First-principles data

| Compound | Space group | System | Functional | Third-order force as a percentage of the second-order force for classical thermal displacements | Percentage contribution of four-phonon processes to the scattering of heat-carrying phonons | Coherences' conductivity κ<sub>C</sub> as a percentage of total lattice thermal conductivity |
|---|---|---|---|---|---|---|
| TlCr<sub>3</sub>S<sub>5</sub> | C2/m | at 600 K | r2SCAN | 23 | 26 | 19 |
| CuAl5Te8 | C2 | at 300 K | r2SCAN+rVV10 | 18 | 9 | 1 |
| SrAlRuO6 | P312 | at 600 K | r2SCAN | 23 | 13 | 25 |
| Ba4AgAuO6 | Cmcm | at 600 K | r2SCAN | 27 | 16 | 27 |
| Y<sub>5</sub>Ru<sub>2</sub>O<sub>12</sub> | C2/m | at 600 K | r2SCAN | 20 | 6 | 13 |
| cubic iron diselenide | - | at 600 K | r2SCAN | 15 | 10 | 4 |
| TiRuRhAl | F-43m | at 600 K | r2SCAN | 13 | 8 | 1 |
| Co<sub>2</sub>TeO<sub>3</sub> | C2/c | at 300 K | r2SCAN+U | 19 | 8 | 5 |
| ZnAlPS | R3m | at 300 K | r2SCAN | 17 | 8 | 0.00 |
| Ca2ZnSnO5 | Cmc21 | at 600 K | r2SCAN | 24 | 13 | 28 |
| Ba<sub>4</sub>PdO<sub>6</sub> | R-3c | at 600 K | r2SCAN | 24 | 10 | 25 |
| Ti<sub>3</sub>VN<sub>4</sub> | Pm-3m | at 600 K | r2SCAN | 19 | 40 | 2 |